NTa [P-6m2, hexagonal], freestanding [2-1-10]-oriented nanowire, 1.14 nm in diameter,, 28 atoms per unit cell, composition Ta14N14 by r2SCAN (remark: magnetic here, unlike the bulk, perhaps spuriously) => max. site magnetic moment 0.50 μ_B, lowest site magnetic moment (largest moment taken as positive) -0.37 μ_B, sum of local magnetic moments per 28-atom cell 0.22 μ_B
amorphous In2O3, In atom (bonded to 5 O; 2.90 Å from the defect) at interstitial H (charge +1; as a hydroxyl; nearest metals In at 2.7 Å, In at 2.7 Å, In at 2.7 Å, In at 2.8 Å and In at 2.9 Å) by LAK on r2SCAN geometries (remark: such values missed their lab check, which had only other elements; a learned potential made the glass) => indium-115 quadrupolar coupling C_Q -87 MHz
freestanding anatase (I41/amd) TiO2 (101) slab with 4 cation layers, 2×1 in-plane cell, uptake of 2 HCl per face per 39 Å² by one-shot HSE06 on r2SCAN+rVV10 orbitals and geometries (remark: not checked against measurements; sensitive to the arrangement of H) => IE shift vs. bare film (from bulk Ev, avg. of both faces) 0.71 eV
OZn, As atom occupying an O lattice site, defect charge -1, concentration 1e20 cm⁻³, carrier-phonon scattering not included by HSE06 (partly with r2SCAN force constants) + T-matrix and Boltzmann transport (remark: the same calculation in r2SCAN missed its lab check on dopants that give free carriers; the defect's scattering is probably a little low) => phonon thermal conductivity normal to the c-axis at 300 K 30.2 W/(m K), phonon thermal conductivity parallel to the c-axis at T = 300 K 32.2 W/(m K)
V3B2 [P4/mbm] by optB88-vdW//rev-vdW-DF2 (remark: not checked against measurements) => ΔEf -0.70 eV atom⁻¹; vs measured: formation enthalpy = -303.76 kJ/mol (298 K)
clean copper (111) surface, RuO4 adsorbed on a full inhibitor layer of butanethiol (bound by BuSH → C4H9S* + ½ H2; 6.1 per nm²), 1.48 nm² supercell by r2SCAN+rVV10 (remark: not checked against measurements; the adsorbed precursor is ionized, so this holds only at about one per cell) => adsorption energy of the intact molecule, negative when bound -0.90 eV
boron at the Σ3 (111)[1-10] symmetric tilt grain boundary in fcc iridium, 1 solute atom per 0.77 nm² by r2SCAN (remark: only its sign was checked against measurements) => change in ideal work of separation per segregant atom, Rice-Wang thermodynamic model, segregant at its most favourable site on either fracture surface (negative if embrittling) -1.37 eV, work of separation with solute minus that without, per area (solute at the most stable site of either fracture surface) -0.29 J m-2
hydrogenated amorphous silicon carbon nitride (SiCN:H) with 39 at.% H (model composition Si36N22C28H54), one H2 molecule, lowest-energy interstitial site of one cell, centre 2.2 Å from the nearest pristine host atom, shortest nonbonded contact H···H 2.17 Å, static configuration by r2SCAN+rVV10 (remark: the glass is a bond-switching model) => q_Bader(molecule) 0.00 e, intramolecular bond length 0.748 Å, max. atomic displ. (host atoms) 0.12 Å, strain energy E_strain of the host glass 0.00 eV
C segregated at the Σ9 (114)[1-10] symmetric tilt grain boundary in fcc Rh, 1 solute atom per 1.23 nm² by RPBE (remark: only its sign in r2SCAN was checked against measurements; the fracture surfaces are metastable) => change in ideal work of separation per segregant atom, Rice-Wang thermodynamic model, segregant at its most favourable site on either fracture surface (negative if embrittling) -0.75 eV
rutile GeO2, Al atom occupying a Ge lattice site, charge 0, spin 1/2, about Cs symmetry, nucleus: O with 3 Ge at 1.86 to 1.92 Å, 2.65 Å from the atom with the most spin, mean of 2 alike by DD-PBE0 on HSE06 geometries => ¹⁷O isotropic hyperfine coupling constant -1.68 MHz, A_dip(¹⁷O) (A∥ = A_iso + 2A_dip) -4.05 MHz, nuclear quadrupole coupling constant of ¹⁷O 7.59 MHz, spin-up minus spin-down electron count in the atom's Voronoi cell 0.019 electrons
the reaction MoO(OH)Cl2* + H* → MoOCl2* + H2O* on Mo(110) by optB88-vdW//rev-vdW-DF2 (remark: this method puts whole depositions too far uphill) => reaction energy for separately adsorbed reactants and products 1.17 eV
single gas-phase pair of neutral Ir and Au atoms, head-on approach along the lowest potential curve found, at the stated c.m. energy by scalar-relativistic CCSD(T) (remark: not checked against measurements; lacks spin-orbit coupling, which matters here; less sure, as one determinant describes the pair poorly) => turning-point distance for a collision energy of 3 eV 1.917 Å, turning-point distance for a collision energy of 10 eV 1.740 Å, turning-point distance for a collision energy of 30 eV 1.524 Å
H:In0.5Ga0.5P(001)-2×2, reaction GaCH3(g) + H* → GaH(CH3)* (insertion in a surface bond) at a surface P atom, one H per dimer, 1.28 nm² cell by rev-vdW-DF2//r2SCAN+rVV10 (remark: not checked against measurements; one random arrangement of the alloy) => ΔE_ads before reaction (negative if bound) -0.73 eV, reaction energy relative to the separated reactants -1.31 eV
Zr-O bond breaking by HF(aq) in ZrO2 modeled as a Zr(OH)3-OZr(OH)3 cluster, pathway with the entering group first bound to the metal, at 1 M etchant with 3 more explicit waters by PBE0-D3(BJ)/SMD//B3LYP-D4 (remark: this method missed its lab check; the metal has fewer neighbors than in many solids, so may react far more easily than its film; the metal may hold too few waters; ωB97M-V's barriers on metals are below measured ones; forms with a further bridge, which can be much lower, were left out) => ΔG‡ at 25 °C (maximum rise in G from the reactants or any prior minimum) 45.0 kJ/mol, per-bond log10 TST rate (rate in s⁻¹) for 1 M etchant at T = 25 °C 4.9
polar orthorhombic (Pca21) HfO2 with Er on 6.25% of the cation sites and compensating vacancies on 1.56% of the O sites, (111) film at -2% biaxial strain, one quasi-random Hf30Er2O63 cell, single domain, axis 1 the long one and 3 along the polarization as counted from fluorite by r2SCAN (remark: not checked against measurements) => elastic stiffness coefficient c44 (Voigt notation) 92 GPa, elastic stiffness coefficient c55 (Voigt notation) 89 GPa, elastic stiffness coefficient c66 (Voigt notation) 129 GPa
amorphous SiO2 on rutile SnO2(101), O atom (bonded to 1 Si at 1.69 Å and 2 Sn at 2.05 to 2.08 Å; 0.7 Å into the rutile SnO2 from the interface) in a stack by r2SCAN ΔSCF on HSE06 geometries (remark: atoms' shifts narrowly missed their lab check; one small model of the interface) => core-level O 1s binding-energy shift (relative to the mean line inside the rutile SnO2) 1.05 eV
non-crystalline In-Zn oxide of metal composition In:Zn = 1:2, O atom (neighbours Zn at 1.94 Å (which has 4 O), Zn at 1.97 Å (3 O), Zn at 2.07 Å (4 O), Zn at 2.17 Å (5 O); 2.73 Å from the defect) at an O vacancy (charge +2; the missing O was bonded to 1 In and 3 Zn; nearest metals Zn at 2.0 Å, Zn at 2.2 Å, In at 2.4 Å, Zn at 2.7 Å and Zn at 3.3 Å) by r2SCAN (remark: such values missed their lab check; a learned potential made the glass; includes a lasting rearrangement of the glass; the sign means little, as η is near 1) => C_Q (e²qQ/h) of ¹⁷O -2.52 MHz, electric-field-gradient (EFG) asymmetry η 0.88
a-SiO2 (4.1 OH/nm²), N atom (bonded to 3 C; one of 2 alike) of intact adsorbed 1,3-dimethylimidazol-2-ylidene, adsorbate coverage of 0.69 per nm² by PBEsol ΔSCF on r2SCAN+rVV10 geometries (remark: not checked against measurements; one small patch, and a learned potential made the glass; the surface is metastable, as it has a lower form; at best metastable, as a reacted form is lower) => core-level N 1s binding-energy shift (relative to N bonded to 3 C in gaseous IMe) 1.31 eV
Ge_2O≡Ge dangling bond near the Ge(001)/Al2O3 interface, 0.3 Å into the Ge from interface 2, the lower (001) face of Ge against Al2O3, total charge +1, reaction: Ge-H + H on an anion → bare Ge + H2 by r2SCAN (remark: one path at one site in one model; not checked against measurements) => forward energy barrier 1.27 eV, activation energy of the reverse reaction 0.20 eV, ΔE_rxn 1.07 eV
amorphous In-Ga-Zn-O (In:Ga:Zn = 4:2:3), metal with a share of the trapped electrons at an O vacancy holding one H (charge -1; with two electrons trapped on metals) by r2SCAN ΔSCF (remark: not checked against measurements; a learned potential made the glass; without the cell's charged background, about 0.2 eV higher per unit of positive charge; most sites may ionize in a larger cell; most sites are probably less stable than at charge +1) => Zn 2p ⟨ΔEb⟩ over 4 Zn sites (zero at the mean Zn binding energy of the film without defects) -0.12 eV, Zn 2p binding energy minus its mean value in the defect-free film (minimum over 4 Zn sites) -0.31 eV, shift in Zn 2p core-electron binding energy (ΔCEBE) from the Zn average of the film without defects, maximum of 4 zinc sites 0.18 eV
Ru(EtCp)2 adsorbed on Ru/Si-terminated CsCl-type RuSi(110) by optB88-vdW//rev-vdW-DF2 (remark: the same calculation in rev-vdW-DF2 missed its lab check on binding energies) => ΔG of adsorption at 200 °C and a pressure of 10 Pa, harmonic adsorbate model 0.32 eV, ΔG of adsorption at 300 °C and a pressure of 10 Pa, harmonic adsorbate model 0.59 eV, ΔG of adsorption at 400 °C and a pressure of 10 Pa, harmonic adsorbate model 0.86 eV
the reaction Ru(PF3)5(g) + 15 chd(g) → Ru(s) + 15 C6H6(g) + 5 PH3(g) + 15 HF(g), chd: 1,3-cyclohexadiene by CCSD(T) with measured sublimation enthalpies => ΔH(298 K) of reaction 5.78 eV
a single Ru adatom on Ta(110) with Ru in a quarter of its top layer by transition-state theory on r2SCAN+rVV10 (remark: not checked against measurements; the added element's arrangement is assumed) => Γ_hop per path in the easiest direction at 25 °C 0.066 s⁻¹, Γ_hop per path in the easiest direction at 100 °C 33 s⁻¹, Γ_hop per path in the easiest direction at 250 °C 39000 s⁻¹, Γ_hop per path in the easiest direction at 400 °C 2e+06 s⁻¹
near-interfacial V_O in an amorphous ZrO2/Al2O3 bilayer, both layers amorphous, at a depth of 0.1 Å in amorphous Al2O3 from interface 1, with 1 Al and 2 Zr nearest neighbors by TASK (remark: one site in one model; one charge is only metastable; the glass itself may hold the carrier; the defect moves or rebonds away from this site; a nearby site is lower; a lower state of another sort isn't counted; the same calculation in HSE06 missed its lab check) => E(+1/0) − EV, with EV of amorphous ZrO2 5.38 eV
H_i near the interface of Al0.5Ga0.5N grown pseudomorphically on GaN(0001), 5.3 Å into the GaN from interface 1, the Ga face, (0001), of GaN against Al0.5Ga0.5N, bonded to 1 N at charge +1, bonded to 3 Ga at charge -1, Fermi level at the VBM of GaN, against H2 molecules by HISS (remark: one site in one model; not checked against measurements) => E^f (q = +1) -1.21 eV, E^f (q = 0) 3.13 eV, E^f (q = -1) 5.56 eV
BP [F-43m, cubic], full screw dislocation, Burgers vector 1/2⟨110⟩, line along ⟨110⟩, core structure: shuffle set, in the middle of a six-membered ring, dipole array with cores 16 Å apart by r2SCAN (remark: the same calculation in HSE06 missed its lab check) => topmost filled level measured from the top of the bulk valence band, at a bulk gap of 1.42 eV 0.19 eV, lowest unoccupied state above the bulk valence band maximum, for a bulk band gap of 1.42 eV 0.95 eV
gaseous Sn(OEt)⁻, triplet, anion of: ethoxotin by ωB97X-D3(BJ) => Hirshfeld charge on Sn -0.51 e, q_Hirshfeld(OEt) -0.49 e, Sn Hirshfeld spin population 1.85, Hirshfeld spin population on the ethoxy ligand 0.15
gaseous RuHF3⁻, quartet, anion of: trifluorohydridoruthenium by ωB97X-D3(BJ) => lowest Hirshfeld spin population on a single F atom 0.13, highest Hirshfeld spin population among the fluorine atoms 0.14
formation of the CFBrI⁺/Br⁻ ion pair in electron collisions with free CFBr2I molecules by CCSD(T)//ωB97X-D3(BJ) (remark: not checked against measurements) => 0 K thermochemical threshold energy 7.02 eV
non-crystalline InGaZnO4, O atom (bonded to 3 In and 1 Zn; 3.25 Å from the defect) at an O vacancy (charge +2; the missing O was bonded to 2 In, 1 Ga and 1 Zn; nearest metals Ga at 2.1 Å, In at 2.4 Å, Zn at 2.6 Å, In at 2.8 Å and Zn at 3.2 Å) by r2SCAN (remark: not checked against measurements; a learned potential made the glass; includes a lasting rearrangement of the glass; without the cell's charged background, about 0.2 eV higher per unit of positive charge; with the core hole its sign may differ) => initial-state O 1s binding energy relative to the average for oxygen in the defect-free film -0.54 eV, initial-state O 1s core-level binding energy shift relative to the same atom in the defect-free structure -0.06 eV
gas-phase dissociation SiF2(OSiMe3) → SiF(OSiMe3) + F by r2SCAN-D4//ωB97X-D3(BJ) (remark: not checked against measurements) => energy required to break the bond at T = 0 K 4.86 eV
single gas-phase pair of neutral As and Xe atoms, CM-frame energies, classical scattering off the repulsive wall of the lowest electronic state found by scalar-relativistic CCSD(T) (remark: not checked against measurements) => σMT(E = 100 eV) 5.24 Å², σMT(E = 300 eV) 3.19 Å²